Computed values

## Ir(111), with a quarter layer of O in fcc hollows (2×2), surface Ir atom (bonded to 9 Ir, and to C and Mo of the adsorbate; 1.0 Å below the adsorbate-free surface's top heavy atom; one of 3 alike) beside reacted Mo(CO)6 (split into C5MoO5 (on Ir and O) and CO (on Ir)), coverage 0.98 per nm²
r²SCAN+rVV10 results
remark: other products may be lower
shortest Ir–Ir bond: 2.66 Å
max. Ir-Ir bond distance: 2.95 Å
r(Ir_surf–C_ads): 2.07 Å
r(Ir_surf–Mo_ads): 2.79 Å